DFT results

Within r²SCAN-D4//ωB97X-D3(BJ), gaseous SeO2Cl2 (name: dichlorodioxoselenium) (remark: this method's mean absolute error is over its lab check's limit) is found to have an EA (adiabatic) of 3.78 eV.